Task: estimate the SOGGA result for PbSnSeTe in P2/m.
Answer: volume 29.4 A^3/atom

Q: What does r2SCAN give for Ag₄Cd₂SnGeS₈ in Pm (at 1.5 GPa)?
A: The volume is 23.2 A^3/atom.

Task: estimate the PBEsol result for ScTaRu in Pmmm.
Answer: volume 16.7 A^3/atom

Task: estimate the SCAN result for BaSrPb in P4/nmm.
Answer: volume 43.5 A^3/atom

Task: estimate the r2SCAN result for EuAu in Cmcm (+1.6% biaxial strain in the (001) plane).
Answer: volume 27.4 A^3/atom

Q: What does PET-MAD-S 1.6 (machine-learned potential) give for Mg₄ZnCdO₆ in C2?
A: The volume is 10.1 A^3/atom.

Task: estimate the PBEsol result for Ga2Al5N4Bi3 in R3m.
Answer: volume 17.2 A^3/atom

Q: What does r2SCAN give for MgSiBi₂ in P4/mmm?
A: The volume is 25.2 A^3/atom.

Task: estimate the LAK result for Nb₂CuCS₂ in P3m1.
Answer: volume 15.4 A^3/atom

Q: What does PBEsol give for Fe₃InSn₂ in P6/mmm (at 8 GPa)?
A: The volume is 16.3 A^3/atom.

Task: estimate the PBEsol result for Ga₃Al₂N₄Sb in Cm.
Answer: volume 13.3 A^3/atom

Task: estimate the MACE-MPA-0 (machine-learned potential) result for Pb₃ZnTaNbO₉ in P3m1.
Answer: volume 14.1 A^3/atom

Task: estimate the PBEsol result for Sc5Co4Sb in P4/mmm (spins alternating (110) planes).
Answer: volume 16.1 A^3/atom

Task: estimate the PBEsol result for pyrochlore Lu₂Pt₂O₇.
Answer: volume 11.6 A^3/atom

Task: estimate the PBEsol result for Ta4V2FeRu in P4/mmm.
Answer: volume 14.9 A^3/atom

Q: What does HSE06 give for Cd₂SeTe in P3m1 (+1% biaxial strain in the (11-20) plane)?
A: The volume is 32.4 A^3/atom.